| crystal | symmetry | system | method | computed energy band gap [eV] |
|---|---|---|---|---|
| Co₄Pt₃ | I4/mmm, no. 139 | - | r²SCAN+SOC | 0.00 |
| Nb2TaSiGe5 | C2 | -1.2% biaxial strain in the (001) plane | HSE03+SOC | 0.00 |
| MnNi₅RhTa | Pmmm, no. 47 | -1.6% uniaxial strain along [010] | vdW-DF-C09 | 0.00 |
| FePd2Ga | P4/mmm | - | DFT-HSE06 | 0.00 |